Computed values

Compound & Space group & Case & Theory & Result \\
\hline
orthorhombic MoPt$_2$(001) slab & Immm, orthorhombic & 8.3 Å thick film & PBEsol & average distance from each atom to its closest neighbor 2.686 Å; film thickness measured between the outermost atomic centers 6.702 Å; minimum nearest-neighbour distance 2.666 Å \\
trigonal YScInN$_3$(11$\bar{2}$0) slab & P3m1, trigonal & 6.7 Å thick film & PBE & average distance from each atom to its closest neighbor 2.149 Å; film thickness measured between the outermost atomic centers 5.142 Å; minimum nearest-neighbour distance 2.059 Å \\
monoclinic HfSnSe$_2$Te$_2$ & Pm, monoclinic & atomically thin sheet, 2 monolayers & r²SCAN+D3(BJ) & average distance from each atom to its closest neighbor 2.734 Å; thickness d from the bottommost to the topmost atom 10.16 Å; average interlayer distance d 6.660 Å \\
orthorhombic TiTaGe$_2$Si$_2$(110) slab & F222, orthorhombic & 8.5 Å thick film & PBEsol & average distance from each atom to its closest neighbor 2.537 Å; film thickness measured between the outermost atomic centers 7.662 Å; minimum nearest-neighbour distance 2.492 Å \\
TiO2 & Pnma & (001) surface, 13.5 Å film & r2SCAN & average distance from each atom to its closest neighbor 1.840 Å; film thickness measured between the outermost atomic centers 12.33 Å; minimum nearest-neighbour distance 1.779 Å \\
orthorhombic perovskite sodium zinc fluoride(001) slab & - & 8.1 Å thick film & PBEsol & average distance from each atom to its closest neighbor 2.044 Å; film thickness measured between the outermost atomic centers 7.183 Å; minimum nearest-neighbour distance 1.894 Å \\
tetragonal WGeSi(100) slab & I4mm, tetragonal & 4.9 Å thick film & r2SCAN & average distance from each atom to its closest neighbor 2.503 Å; film thickness measured between the outermost atomic centers 3.562 Å; minimum nearest-neighbour distance 2.413 Å \\
GaAl2P2As & Imm2 & (010) surface, 11.8 Å film & PBE & average distance from each atom to its closest neighbor 2.380 Å; film thickness measured between the outermost atomic centers 10.29 Å; minimum nearest-neighbour distance 2.344 Å \\
CaMg$_2$Sb$_2$ & - & slab model of the (0001) surface, thickness ~8 Å, Zn replacing the outermost Mg atoms & PBEsol & average distance from each atom to its closest neighbor 2.811 Å; d$_{NN}$ between a substituted site and the rest of the film 2.681 Å \\
hexagonal LiAuSn(11$\bar{2}$0) slab & P6$_3$/mmc, hexagonal & 7.1 Å thick film & PBE & average distance from each atom to its closest neighbor 2.803 Å; film thickness measured between the outermost atomic centers 5.133 Å; minimum nearest-neighbour distance 2.716 Å \\
orthorhombic platinum silicide(010) slab & - & 7.2 Å thick film & PBEsol & average distance from each atom to its closest neighbor 2.372 Å; film thickness measured between the outermost atomic centers 5.363 Å; minimum nearest-neighbour distance 2.346 Å \\
tetragonal Ru$_2$Al$_3$(001) slab & I4/mmm, tetragonal & 7.1 Å thick film & PBEsol & average distance from each atom to its closest neighbor 2.510 Å; film thickness measured between the outermost atomic centers 5.424 Å; minimum nearest-neighbour distance 2.473 Å \\